First-principles data

Q: What does r2SCAN meta-GGA give for YMg5Ag2 [Immm]?
A: The heat of formation is -0.2 eV atom⁻¹.

Q: What does r²SCAN+rVV10 give for C6H22N2O6P2 [P21/c]?
A: The 2p orbital population per O atom (occupied states) is 5.0, the centre of gravity of the occupied O 2p states with respect to the top of the valence band is -2.04 eV, the 2p orbital population per N atom (occupied states) is 4.0 and the centre of gravity of the occupied N 2p states with respect to the top of the valence band is -6.12 eV.